Simulation summary

According to rev-vdW-DF2, Zr2Si3C3Sn2 (space group P3m1) has an energy of formation of 0.25 eV per atom.